DFT results

| Compound | Symmetry | Functional | Remark | Result |
|---|---|---|---|---|
| RbLuZnTe2S | Cmcm, No. 63 | r2SCAN+rVV10 | - | splitting of the top two valence bands 0.00 eV |
| CaSn(PO4)2 | C2/c, No. 15 | r²SCAN | - | n-type DOS effective mass 0.70 mₑ; NC (300 K) 1.5e+19 cm⁻³; E_CB2 − E_CB1 0.50 eV; hole effective mass mh* 2.4 mₑ; hole DOS mass mdh 2.6 mₑ; Nv at room temperature 1.1e+20 cm⁻³ |
| barium actinium indium sulfide BaAcInS4 | P21/m, No. 11 | r2SCAN+rVV10 | - | cell volume per atom 28.3 Å³ per atom |
| indium(I) selenide | P-3m1, No. 164 | r2SCAN+rVV10 | - | real part ε1 of the complex permittivity for 633 nm light 12; Im(ε) at 633 nm 26 |
| barium platinum silicide BaPt2Si2 | C2/m, No. 12 | r²SCAN | - | Ba 5d partial density of states at the Fermi level per eV per Ba atom 0.23; Pt 5d partial density of states at the Fermi level per eV per Pt atom 0.20; Si 3p partial density of states at the Fermi level per eV per Si atom 0.27 |
| potassium terbium yttrium telluride K2TbYTe4 | P2/m, No. 10 | r2SCAN+rVV10 shifted to the HSE06 gap | - | static index of refraction (electronic only) 2.49; ion-clamped dielectric constant 6.21; refractive index at 589 nm 2.79; Δn (long-wavelength limit) 0.168; birefringence Δn at 589 nm 0.305; absorption threshold for vertical transitions at α = 1 μm⁻¹ 2.87 eV |
| Mn2TiSe6 | C2/m | r2SCAN+rVV10 | - | Mn 3d partial density of states at the Fermi level per eV per Mn atom 0.11; Ti 3d partial density of states at the Fermi level per eV per Ti atom 0.22; Se 4p partial density of states at the Fermi level per eV per Se atom 0.064 |
| strontium platinum gallium silicide Sr2Pt4GaSi3 | P-4m2, No. 115 | r²SCAN | - | theoretical E_gap with SO coupling 0.00 eV |
| cesium mercury fluoride CsHgF5 | Imma, No. 74 | r²SCAN | - | DOS(EF) 0.42 per eV per atom |
| Rb2N2F | C2/m, No. 12 | r²SCAN | - | magnetic moment 0.00 μ_B/atom |
| MgMnPt4Al2 | R-3m | r²SCAN | elastically unstable | elastic stiffness constant C11 258 GPa; elastic stiffness constant C12 157 GPa; elastic stiffness constant C13 120 GPa; elastic stiffness constant C33 294 GPa; elastic stiffness constant C44 12.8 GPa; elastic stiffness constant C14 -50.5 GPa |
| sodium lithium titanium sulfide NaLiTiS3 | P21/m, No. 11 | r²SCAN | - | number of electrons in occupied 3d states per Ti atom 2.6; number of electrons in occupied 3p states per S atom 4.9; band center ε_3p − E_VBM of occupied S states -2.23 eV |